{"compound": "reaction Sc(N(CH3)2)3* → Sc(CH3NCH2)(N(CH3)2)2* + H* on Sc/Si-terminated ScSi(010) (axes c < a < b)", "method": "rev-vdW-DF2", "remark": "this method puts whole depositions too far uphill", "reaction energy (each species adsorbed separately) [eV]": -0.55}
{"compound": "hydroxylated anatase TiO₂ (001) facet with 4.7 singly coordinated OH groups per nm²", "system": "surface O atom (bonded to 2 Ti, and to Zr of the adsorbate; 1.3 Å below the adsorbate-free surface's top heavy atom; one of 2 alike) beside the adsorbed product of the step O-H* + Zr(NMe2)4 → O-Zr(NMe2)3* + HNMe2, 0.78 nm⁻² coverage", "method": "r2SCAN+rVV10", "remark": "the real surface's full reconstruction is left out; the product may have lower forms", "shortest bond length O-Ti [Å]": 1.83, "longest bond length O-Ti [Å]": 2.00, "bond length O-Zr (to the adsorbate) [Å]": 2.29}
{"compound": "dimolybdenum carbide (Mo₂C)", "space_group": "Pbcn", "system": "interstitial sulfur diffusion, in its equilibrium configuration S kicks out a host C atom and occupies its site", "method": "r2SCAN", "remark": "not checked against measurements; the lowest interstitial has a host atom off its site, which may take a high barrier to reach; in the undisturbed crystal it would dissolve less, bind to vacancies more strongly and perhaps move faster; reaching this path from the most stable site may cost more", "migration barrier for diffusion within the (010) plane (without zero-point energy) [eV]": 2.37, "migration barrier for diffusion within the (010) plane (with zero-point energy) [eV]": 2.36}
{"compound": "monoclinic hafnia", "space_group": "P2₁/c", "system": "(Ta_Hf–Sr_Hf) defect complex, charge 0, spin 1/2, about C1 symmetry, nucleus: O with 1 O at 2.08 Å and 4 Hf at 2.19 to 2.46 Å, 2.08 Å from the atom with the most spin", "method": "DD-PBE0 on HSE06 geometries", "isotropic ¹⁷O hyperfine coupling a [MHz]": -78.0, "axial ¹⁷O hyperfine coupling b (A∥ = a + 2b) [MHz]": -68.8, "quadrupole coupling eQVzz/h of ¹⁷O [MHz]": -6.36, "net spin on the atom (in its Voronoi cell) [electrons]": 0.420}
{"compound": "hafnium monocarbide (HfC)", "space_group": "Fm-3m", "system": "interstitial palladium diffusion", "method": "PBEsol on r2SCAN geometries", "remark": "not checked against measurements", "migration barrier (in all three dimensions) [eV]": 2.38, "solution energy at the highest saddle (against bulk Pd) [eV]": 9.16, "energy of the true interstitial above the lowest form, where it takes a host atom's site [eV]": 1.71, "migration barrier as a true interstitial, never resting on a host atom's site [eV]": 0.67}
{"compound": "Ru1 Ti1", "space_group": "Pm-3m", "system": "point defect Oᵢ, in equilibrium with O₂ at 1 bar, compound phases excluded", "method": "r2SCAN", "remark": "not checked against measurements; beyond the dilute limit, so only a formal value", "log10 of the solubility in O atoms per host atom (100 °C)": 16.5, "log10 of the solubility in O atoms per host atom (400 °C)": 7.2, "log10 of the solubility in O atoms per host atom (800 °C)": 3.0}
{"compound": "zirconium mononitride (ZrN)", "space_group": "Fm-3m", "system": "biaxial tension, ε_xx = ε_yy, σ_zz = 0, z ⊥ (111)", "method": "r2SCAN", "remark": "past the first instability in r2SCAN", "volume change (at 20% biaxial strain) [%]": -5.8}
{"compound": "niobium monocarbide (NbC)", "space_group": "Fm-3m", "system": "vacancy-assisted osmium migration, substituting for C, as a complex with a vacant C site", "method": "r2SCAN", "remark": "not checked against measurements", "solute-vacancy binding energy (positive if they attract) [eV]": -0.01}
{"compound": "4H-silicon carbide", "system": "(Oᵢ–Mg_Si) defect complex, charge-state-specific ground-state geometry", "method": "HSE06", "remark": "not checked against measurements", "transition level above the valence band top at a hydrostatic volume change of -1.5% (-1/-2) [eV]": 2.405, "transition level above the valence band top at a hydrostatic volume change of +1.5% (-1/-2) [eV]": 2.377, "transition level above the valence band top at -2% biaxial strain in the (001) plane (-1/-2) [eV]": 2.666, "transition level above the valence band top at +2% biaxial strain in the (001) plane (-1/-2) [eV]": 2.007, "transition level above the valence band top at -1% strain under uniaxial stress along [100] in the most favourable orientation (-1/-2) [eV]": 2.364, "transition level above the valence band top at +1% strain under uniaxial stress along [100] in the most favourable orientation (-1/-2) [eV]": 2.222}
{"compound": "bulk AlN (P63mc) in which sulfur occupies 2.78% of the nitrogen positions (impurity density 1.3×10²¹ cm⁻³)", "system": "periodic charge-neutral dopants, lattice of the undoped crystal from r2SCAN, site point group m, no spin-orbit coupling", "method": "r2SCAN", "remark": "not checked against measurements", "shift of the valence band edge on doping (aligned at the host's cores) [eV]": -0.035, "spectral weight kept by the valence band edge [%]": 97, "share of the valence band edge on S [%]": 2.9, "spin splitting of the valence band edge (minority minus majority) [eV]": 0.014}
{"compound": "gaseous AsCl2(NCO)", "system": "name: dichloro(isocyanato)arsine", "method": "binary-encounter-Bethe (BEB) theory on G0W0 levels//ωB97X-D3(BJ)", "remark": "not checked against measurements", "total electron-impact ionization cross section at 12 eV [Å²]": 0.158, "total electron-impact ionization cross section at 15 eV [Å²]": 1.73, "total electron-impact ionization cross section at 20 eV [Å²]": 4.95, "total electron-impact ionization cross section at 30 eV [Å²]": 9.64, "total electron-impact ionization cross section at 50 eV [Å²]": 13.6, "total electron-impact ionization cross section at 70 eV [Å²]": 14.5}
{"compound": "SiH₃SiHSiH₃/NiSi(111) adsorption system (Ni/Si-terminated, 7.8 Ni/nm² preadsorbed)", "system": "slab area 1.16 × 10⁻¹⁴ cm² per cell", "method": "r2SCAN+rVV10//rev-vdW-DF2", "remark": "the same calculation in rev-vdW-DF2 missed its lab check on clean surfaces; an adsorbed state may be short-lived", "formation energy (against SiH4(g) and H2(g)) [eV]": -3.93, "change in adsorption energy from the clean surface (positive if weaker) [eV]": -2.70}
{"compound": "normal-density amorphous SiO₂ generated by bond switching", "system": "reaction Si-O + HBr → Si-Br + H-O of one molecule with one Si-O bond, lowest located in a site search for this bond type", "method": "r2SCAN on r2SCAN+rVV10 geometries", "remark": "barely checked against measurements; the glass is a bond-switching model; probably about 0.2 eV too low, to judge by coupled cluster on molecules; the attacked bond doesn't fully break", "transition-state energy (relative to the free gas and the empty glass) [eV]": 0.94}
{"compound": "Al(CH₃)₂Cl on Al/Sc-terminated Al₃Sc(111) with 5.2 preadsorbed I atoms/nm²", "system": "slab area 1.16 × 10⁻¹⁴ cm² per cell", "method": "rev-vdW-DF2", "remark": "this method missed its lab check on clean surfaces; the layer rearranges into a higher form than its reference, and a lower one may exist; an adsorbed state may be short-lived", "change in adsorption energy from the clean surface (positive if weaker) [eV]": 0.55}
{"compound": "InGaZnO₄ in the amorphous phase", "system": "Zn atom (bonded to 3 O; to 4 O without the defect; 2.40 Å from the defect) at an O vacancy (charge +2; the missing O was bonded to 4 Zn; nearest metals Zn at 2.3 Å, Zn at 2.4 Å, Zn at 2.4 Å, Zn at 3.3 Å and Zn at 3.4 Å)", "method": "r2SCAN", "remark": "not checked against measurements; a learned potential made the glass; without the cell's charged background, about 0.2 eV higher per unit of positive charge; with the core hole its sign may differ", "initial-state Zn 1s binding-energy shift (relative to its element's mean in the defect-free film) [eV]": 0.54, "initial-state Zn 1s binding-energy shift (relative to the same atom without the defect) [eV]": 0.90}
{"compound": "SiO₂ on (001)-oriented Si", "system": "added B atom (bonded to 3 Si at 2.00 to 2.02 Å; 1.0 Å into the Si from the interface) at a Si dangling bond (backed by three Si, a model of the Pb1 centre) with B in place of the Si (charge -1; spin moment 1 μB; 1.0 Å into the Si from the interface) in a stack", "method": "r2SCAN ΔSCF on HSE06 geometries", "remark": "atoms' shifts narrowly missed their lab check; one small model of the interface; the mean of any spin-split line", "core-level B 1s binding energy (from the valence band maximum of Si, calibrated to one measured line) [eV]": 186.92}